Simulation summary

Crystal & Theory & Remark & Result \\
\hline
P diffusion in bulk hcp Ru & PBEsol & the same calculation in r2SCAN missed its lab check & Q = E$_f$ + E$_m$ (E$_f$ = 0 if no defect must form) 3.96 eV \\
chlorine volume diffusion in crystalline fcc iridium & PBEsol & the same calculation in r2SCAN missed its lab check & Q = E$_f$ + E$_m$ (E$_f$ = 0 if no defect must form) 3.47 eV \\
lattice diffusion of B in W & RPBE & the same calculation in r2SCAN missed its lab check & Q = E$_f$ + E$_m$ (E$_f$ = 0 if no defect must form) 1.57 eV \\
Al diffusion along the Σ19 (116)[1-10] symmetric tilt grain boundary in bcc Mo & PBEsol & the same calculation in r2SCAN missed its lab check; may depend on the cell's width; a lower path may exist & diffusion activation energy along [33$\bar{1}$], including any defect formation 3.32 eV; activation energy difference relative to bulk diffusion, along the easiest direction -2.81 eV; lowest grain-boundary diffusion activation energy relative to bulk, including the segregation energy -3.40 eV \\
diffusion of iron along a Σ7 (321)[$\bar{1}$11] symmetrical tilt grain boundary in face-centered cubic aluminum & PBEsol & the same calculation in r2SCAN missed its lab check & diffusion activation energy along [$\bar{1}$11], including any defect formation 1.38 eV; diffusion activation energy along [1$\bar{4}$5], including any defect formation 1.38 eV \\
C diffusion along the fcc-Cu (001) Σ5 twist grain boundary & PBEsol & the same calculation in r2SCAN missed its lab check; may depend on the cell's width & diffusion activation energy along [$\bar{1}$30], including any defect formation 0.74 eV; activation energy difference relative to bulk diffusion, along the easiest direction -0.46 eV; lowest grain-boundary diffusion activation energy relative to bulk, including the segregation energy -1.37 eV \\
Mo diffusion along the fcc-Rh (001) Σ5 twist grain boundary & PBEsol & the same calculation in r2SCAN missed its lab check & diffusion activation energy along [310], including any defect formation 2.32 eV; diffusion activation energy along [$\bar{1}$30], including any defect formation 2.38 eV; activation energy difference relative to bulk diffusion, along the easiest direction -1.91 eV; lowest grain-boundary diffusion activation energy relative to bulk, including the segregation energy -2.08 eV \\